Crystal & Space group & Theory & Result \\
\hline
Pd3Cu2Au2 & C2/m & r²SCAN & average imaginary part of the interband relative permittivity (800–2500 nm) 37 \\
orthorhombic LiH2At & Cmcm, no. 63 & r2SCAN+rVV10 shifted to the HSE06 gap & long-wavelength index of refraction 1.84; high-frequency relative permittivity 3.38; real part of the complex refractive index at 589 nm 1.89; long-wavelength Δn 0.057; birefringence (λ = 589 nm) 0.060; Abbe number V_d 24 \\
orthorhombic Y6Rh2Ga & Immm, no. 71 & r²SCAN & formation enthalpy -0.61 eV per atom \\
orthorhombic BaPb4S5 & Immm, no. 71 & r2SCAN+rVV10 & average Bader volume per Ba atom 25.9 Å^3; average Bader volume per Pb atom 25.0 Å^3; average Bader volume per S atom 29.7 Å^3 \\
Ba2AmSbO6 & R-3 & HSE & calculated minimum direct energy gap 2.77 eV \\
tetragonal La2ScPt4Al3 & P-4m2, no. 115 & r²SCAN & shear modulus 21.9 GPa; elastic modulus (E) 61.8 GPa; Poisson ratio (ν) 0.41; crystal density 9.70 g cm⁻³; inverse volume compressibility 113 GPa; Ranganathan–Ostoja-Starzewski anisotropy index 1.1 \\
trigonal CsYSnCl6 & P312, no. 149 & r2SCAN+SOC & spin-orbit-induced spin splitting in the valence band 15 meV; SOC-induced conduction-band spin splitting 300 meV \\
hexagonal TiRuC & P-62m, no. 189 & r²SCAN & unscreened Drude plasma frequency ħω_p 3.75 eV; smallest principal value of unscreened ħω_p 2.28 eV; lowest plasmon energy ħω_pl 11.59 eV; α_s (opaque sample) 46 %; visible light transmission (VLT) through a 10 nm film 14 %; width of the hyperbolic region 0.27 eV \\